DFT results

Ca-site-substituted CaTiO₃ in the perovskite structure (1 Zn per 8 f.u.), relaxed cell with no stress, space-group Pm; r2SCAN+rVV10 (remark: not checked against measurements); share of O in the valence band edge 0.95; share of Ti in the conduction band edge 0.95
β-Si3N4(0001) with 6.0 NH2 and 6.0 NH per nm², etch step (*N)ZrF3 + HF(g) + H2O(g) → *NH + H2O(g) + ZrF4(g) (HF breaking the last Zr-N back bond, with H2O as the proton's relay; once the site has reacted with 2 HF; Zr in place of the reacting Si atom; the site also has a dative bond to *NH2), 1.50 nm² cell; r2SCAN+rVV10; highest occupied level of the slab (before the step, relative to vacuum) -5.08 eV; lowest unoccupied level of the slab (before the step, relative to vacuum) -1.19 eV; highest occupied level of the slab (after the step, with any gaseous product gone, relative to vacuum) -4.28 eV; lowest unoccupied level of the slab (after the step, with any gaseous product gone, relative to vacuum) -0.55 eV
the reaction H2O* + Cl* → HCl* + OH* on Al/Ru-terminated RuAl(110); RPBE//rev-vdW-DF2 (remark: not checked against measurements); reaction energy (each species adsorbed separately) 0.84 eV
a shorted capacitor of polar (Pca21) Hf0.5Zr0.5O2 (001) between Ti-ended TiN(111) electrodes, 8 cation planes thick, ordered alloy, rock-salt TiN strained to fit the film, abrupt single-domain model, polarization counted from cubic fluorite, with 1/2 O added and 1/2 H added for each outermost cation at its top interface, polarized toward the top interface; r2SCAN+rVV10 (remark: not checked against measurements; the reference film became distorted at an interface; includes any change in the interface's reconstruction); energy change from the stoichiometric interface (relative to O2 and H2 at 0 K, uncorrected) -6.31 eV per OH added
bare Cu₂O(111) surface, ordered monolayer of the carboxylic acid C8H8O2 (R-COOH → RCOO* + H*, R = benzyl, H* on a surface anion); BEEF-vdW on rev-vdW-DF2 geometries (remark: this kind of calculation missed its lab check; a non-stoichiometric surface may be more stable; at one density or more, not every molecule is bonded to the surface; at one density or more, protons moved, so the layer isn't quite the equation's product; at one density or more, includes a rearrangement of the surface); packing density with the lowest energy per molecule (out of 3.23 and 4.84) 3.23 molecules/nm²
Si₂Cl₆ adsorbed on the hydroxylated (1̄11) surface of monoclinic HfO₂ carrying 2.3 terminal OH, 2.3 bridging OH and 2.3 H₂O per nm², not dissociated, surface concentration 0.76E14 cm-2; r2SCAN+rVV10 (remark: at best metastable, as a reacted form is lower in r2SCAN+rVV10; a bond of the surface opens); deformation energy of the surface 2.78 eV; deformation energy of the adsorbate 3.78 eV; interaction energy of the deformed adsorbate and surface -8.33 eV; nonlocal dispersion term of the adsorption energy -0.75 eV
4H-SiC(0001), with one H on each top Si atom, etch step (*C)SiF3 + HF(g) + H2O(g) → *CH + H2O(g) + SiF4(g) (HF breaking the last Si-C back bond, with H2O as the proton's relay; once the site has reacted with 2 HF), 0.98 nm² cell; HSE06-D3(BJ)//r2SCAN+rVV10 with a ωB97M-V cluster correction (remark: not checked against measurements; may include the relief of strain in an etched pit; on the hexagonally stacked one of this polytype's two terraces); reaction energy (from the separated reactants to the separated products) -3.00 eV; reaction energy (from the separated reactants to the adsorbed products, before desorption) -3.66 eV; desorption energy of both gaseous products 0.66 eV
bare (100)-oriented germanium surface with asymmetric dimers in a primitive (2×2) pattern, Hf atom (bonded to 3 N and 5 C, and to Ge of the surface) of intact adsorbed HfCp(NMe2)3, at a coverage of 0.78/nm²; r2SCAN+rVV10 (remark: partly dissociated, with a bond stretched by over 18%); shortest bond length Hf-N 2.08 Å; longest bond length Hf-N 2.42 Å; shortest bond length Hf-C 2.46 Å; longest bond length Hf-C 2.59 Å; bond length Hf-Ge (to the surface) 2.92 Å; height above the adsorbate-free surface's top heavy atom 2.2 Å